Simulation summary

1. InTaS2 (P63/mmc): r2SCAN+rVV10 electron occupation of the 5s subshell per indium atom 1.5, EF-referenced center of mass of the occupied In 5s partial DOS -4.24 eV, electron occupation of the 5p subshell per indium atom 1.3, electron occupation of the 5d subshell per tantalum atom 4.0, electron occupation of the 3p subshell per sulfur atom 4.5, EF-referenced center of mass of the occupied S 3p partial DOS -4.05 eV
2. La8RuRh2Pd (#10): r2SCAN electron occupation of the 4d subshell per rhodium atom 8.3, EF-referenced center of mass of the occupied Rh 4d partial DOS -2.97 eV, electron occupation of the 4d subshell per palladium atom 9.2, EF-referenced center of mass of the occupied Pd 4d partial DOS -3.97 eV